Calculated properties

Sb in Im-3m by r2SCAN+rVV10 -> C_abs/V of a small sphere in water (400–700 nm) 4.2 μm²/μm³, C_abs/V of a small sphere in water (700–1350 nm) 1.5 μm²/μm³
intermetallic Ti5Ru6Zn in Immm, #71 by r²SCAN -> average interband ε₂ between 800 and 2500 nm 24
AlNa4O6Sb in C2, #5 by r²SCAN -> electron mass 3° off the a-axis 0.39 m₀, electron effective mass along b 0.40 m₀, me* at 3° from the ab-plane normal 0.50 m₀
Bi2B8O15 in P-1 by r2SCAN shifted to the HSE06 gap -> direct optical absorption onset E_onset at 1 μm⁻¹ 6.35 eV, computed onset–gap separation (E_onset − E_gap) 0.68 eV, direct optical absorption onset E_onset at 10 μm⁻¹ 6.46 eV, direct optical absorption coefficient α at λ = 589 nm 0.00 per μm, limiting efficiency of a 0.5-micrometre-thick solar cell based on the direct absorption spectrum 0.0 %
CaZn7O8 (calcium zinc oxide) in P3m1, #156 by r²SCAN -> me* 0.24 m₀
Ba4F2O3 in C2/m, #12 by r2SCAN shifted to the HSE06 gap -> direct optical absorption onset E_onset at 1 μm⁻¹ 4.53 eV, computed onset–gap separation (E_onset − E_gap) 0.33 eV, direct optical absorption onset E_onset at 10 μm⁻¹ 5.07 eV, direct optical absorption coefficient α at λ = 589 nm 0.00 per μm, limiting efficiency of a 0.5-micrometre-thick solar cell based on the direct absorption spectrum 0.0 %
Ni3Pt4Al2 in C2/m by r²SCAN -> distance between the nearest nickel and aluminum atoms 2.52 Å, distance between the nearest platinum and aluminum atoms 2.59 Å, distance between the nearest nickel and platinum atoms 2.60 Å
PS10Ti2 in P2_12_12, #18 by r2SCAN+rVV10 -> elastic constant C11 86.5 GPa, elastic constant C12 7.6 GPa, elastic constant C13 11.4 GPa, elastic constant C22 23.8 GPa, elastic constant C23 3.9 GPa, elastic constant C33 22.8 GPa
Ni2PtSe4 in Fd-3m by r²SCAN -> wavelength of the dip in R(λ) 480 nm, reflectance R(λ_dip) 43 %
MgAu6Ge (magnesium gold germanide) in I4/mmm, #139 by r²SCAN -> formation energy per atom -0.12 eV per atom
SbSe2Sn3 in Pnma, #62 by r2SCAN+rVV10 -> number of 5s electrons per tin atom in filled states 1.8, mean energy of the filled tin 5s states measured from the Fermi level -6.41 eV, number of 5p electrons per tin atom in filled states 2.0, number of 5s electrons per antimony atom in filled states 1.6, mean energy of the filled antimony 5s states measured from the Fermi level -9.51 eV, number of 5p electrons per antimony atom in filled states 3.4
intermetallic Ni24Ir5 in I-43m, #217 by r²SCAN -> formation energy per atom 0.07 eV per atom
BaV2TeO8 in P21/c by HSE06 -> computed band gap 3.88 eV
Sr2MgPd4Si3 in P-4m2 by r²SCAN -> CIELAB lightness L* 82, color coordinate a* -2, CIELAB b* 15, chroma C* 15
C32H16I2N8Sn in P-1, #2 by r2SCAN+rVV10 -> number of 2p electrons per nitrogen atom in filled states 3.5, centroid of the occupied N 2p PDOS (E_VBM = 0) -4.91 eV, number of 1s electrons per hydrogen atom in filled states 0.7, centroid of the occupied H 1s PDOS (E_VBM = 0) -6.16 eV, number of 5p electrons per iodine atom in filled states 5.4, centroid of the occupied I 5p PDOS (E_VBM = 0) -1.04 eV
SrAuGe in P63/mmc by r²SCAN -> interband ε2 at 0.5 eV 6.9, interband ε2 at 0.75 eV 2.6, interband ε2 at 1 eV 3.2, interband ε2 at 1.25 eV 13, interband ε2 at 1.5 eV 25, interband ε2 at 2 eV 12
LuAuSn in F-43m by r²SCAN -> modulus of elasticity in shear 49.8 GPa, Young's modulus E 127 GPa, ν 0.28, density ρ 11.3 g/cm3, K 95.7 GPa, universal anisotropy index A^U 0.15
intermetallic WPd6Cu in P4/mmm, #123 by r²SCAN -> average Bader charge of W 1.21 e, average Bader charge of Pd -0.24 e, average Bader charge of Cu 0.23 e
intermetallic CaNi2Ga in R-3m, #166 by r²SCAN -> electric field gradient Vzz at Ca -4.36 ×10²¹ V/m², (Vxx − Vyy)/Vzz at the Ca site 0.00, modulus of the calcium nuclear quadrupole coupling e²Qq/h 4.30 MHz, Ca NQR frequency ν_NQR (highest line) 0.922 MHz, electric field gradient Vzz at Ni 3.60 ×10²¹ V/m², (Vxx − Vyy)/Vzz at the Ni site 0.00
CsBa2MoF8 (cesium barium molybdenum fluoride) in P2/m, #10 by HSE06 -> computed lowest direct bandgap 4.60 eV
KNpSnCl6 (potassium neptunium tin chloride) in P-31c, #163 by r2SCAN+U -> magnetic moment per atom 0.44 μB per atom
CaO20P4V4 in P-1, #2 by r2SCAN+U -> computed band gap 0.19 eV
LaCu6Ge2 in P4/mmm by r²SCAN -> distance between the nearest copper and germanium atoms 2.44 Å, Cu–Cu nearest-neighbor distance 2.49 Å, distance between the nearest lanthanum and germanium atoms 3.23 Å
Rb2CdSnTe4 in I-42m by r2SCAN+rVV10 -> formation energy per atom -0.80 eV per atom